* lanthanum formate [R3m]: r2SCAN highest polar longitudinal optical phonon frequency 3022 1/cm
* Ba2Cu(PO4)2 [C2/m]: r²SCAN and HSE06 highest polar longitudinal optical phonon frequency 1155 1/cm
* MgCdSi2P4 [I-4]: r2SCAN highest polar longitudinal optical phonon frequency 511 1/cm
* La2Zr2O5S2 [I4/mmm]: r2SCAN highest polar longitudinal optical phonon frequency 945 1/cm